Calculations on vacant O site in amorphous In–Ga–Zn oxide (In:Ga:Zn = 2:1:2) (E_F − E_CBM = 0, Δμ = 0 with respect to ½O2) with r2SCAN (remark: a learned potential made the glass; not checked against measurements) yield a sample-to-sample standard deviation of the lowest-energy-site formation energy, charge state +2 of 0.22 eV.